Calculated properties

BaSrHfTiO6 [I-4] by SCAN (remark: doubtful: it includes the strain energy of another functional's geometry) → mixing energy relative to BaSrHf₂O₆ and BaSrTi₂O₆ in the I-42m structure 3.31 meV/atom